Calculated properties

[r2SCAN+rVV10] hexagonal ordered InSe0.75S0.25 (P63mc, #186): percent change in lattice parameter a per 1% change in volume = 0.18, Δc/c (%) per 1% ΔV/V = 0.64
[r2SCAN] tetragonal Zn2BaSi2 (I4/mmm, #139): thermal pressure coefficient along the a axis at 300 K = 3.2 MPa/K, thermal pressure slope ∂Pth/∂T along b at 300 K = 3.2 MPa/K, thermal pressure slope ∂Pth/∂T along c at 300 K = 2.7 MPa/K